Computed values

crystal; case; method; remark; result
TiN (100), bare; "MoCl5 adsorbed on a full inhibitor layer of 1,2-ethanedithiol (bound by ethanedithiol → C2H5S2* + ½ H2; 3.4 per nm²), 1.78 nm² periodic slab model"; transition-state theory on r2SCAN+rVV10; "not checked against measurements; it binds more strongly between the inhibitors; its electronic state is in doubt; the adsorbed precursor is ionized, so this holds only at about one per cell; the reference layer relaxed to a lower form; with estimated vibrations"; "Arrhenius activation energy of molecular desorption at 400 °C 1.83 eV; log10 of the desorption prefactor of the molecularly adsorbed species in s⁻¹ at 400 °C 16.8; log10 of the molecular desorption rate constant in s⁻¹ at 250 °C -0.8; log10 of the molecular desorption rate constant in s⁻¹ at 400 °C 3.1; log10 of the molecular desorption rate constant in s⁻¹ at 550 °C 5.6"
OH-terminated amorphous SiO2 (4.1 OH nm⁻²); "reaction Mo(CO)6 → Mo(CO)5* + CO at a full inhibitor layer of octylphosphonic acid (bound by OctPO3H2 + OH* → PC8H18O3* + H2O; 4.1 per nm²), 1.45 nm² periodic slab model"; ωB97M-V//r2SCAN+rVV10; "not checked against measurements; from a constrained structure, not a true saddle; one patch of a glass that a learned potential made; the slab has a lower form"; "transition-state energy referenced to the reactants at infinite separation 5.40 eV; reaction barrier from the adsorbed state 5.96 eV; ETS(inhibited) − ETS(uninhibited), each at its best site 5.18 eV"
amorphous HfO2 with 6.7 OH per nm²; "tetrakis(dimethylamido)hafnium adsorbed on a full inhibitor layer of butyltrihydroxysilane (bound by Si(nBu)(OH)3 + OH* → SiC4H11O3* + H2O; 4.2 per nm²), 1.19 nm² cell"; ωB97M-V//r2SCAN+rVV10; "not checked against measurements; one patch of a glass that a learned potential made; the reference layer relaxed to a lower form"; molecular adsorption energy (negative if bound) -0.83 eV
bare Cu(111); "reaction C5H7N2* + H2O → IMe + OH* at a full inhibitor layer of 1,3-dimethylimidazol-2-ylidene (bound by IMe → C5H7N2* + ½ H2; 3.4 per nm²), 1.48 nm² cell, gas at 10 Pa"; transition-state theory on optB88-vdW//r2SCAN+rVV10; r2SCAN+rVV10 missed its lab check on layers' densities and losses; "Ea(from adsorbed state, 250 °C) in the Arrhenius rate law 0.79 eV; decadic logarithm of the rate coefficient in s⁻¹ for reaction out of the adsorbed state at 250 °C 3.3; log10(k_−1/s⁻¹) for the reverse step at 250 °C 4.5; Arrhenius activation energy for desorption of the gaseous product at 250 °C 0.95 eV; lg(k_des/s⁻¹) for gaseous product desorption, T = 250 °C 9.4; log10 of the reactive uptake coefficient at 250 °C -8.0"
clean (110) surface of tungsten; "H2 adsorbed on a full inhibitor layer of benzenethiol (bound by PhSH → C6H5S* + ½ H2; 2.0 per nm²), A = 1.48 nm², P = 10 Pa"; transition-state theory on optB88-vdW//r2SCAN+rVV10; r2SCAN+rVV10 missed its lab check on layers' densities and losses; log₁₀ of the equilibrium fractional surface coverage of the undissociated molecule at 250 °C, reactions excluded -7.2
clean (0001) surface of ruthenium; reaction MoO2(acac)2 → MoO2(acac)* + acac* (MoO2(acac)2 = bis(acetylacetonato)dioxomolybdenum), A = 1.57 nm², P = 10 Pa; transition-state theory on r2SCAN+rVV10; "this method missed its lab check on sticking probabilities; a bond of the adsorbed molecule is much longer than in the gas; a higher saddle may lie on the way; an unconfirmed saddle; with estimated vibrations"; "log10 of the pre-exponential factor for the reaction from the adsorbed state in s⁻¹ at 250 °C 13.7; decadic logarithm of the rate coefficient in s⁻¹ for reaction out of the adsorbed state at 250 °C 8.4"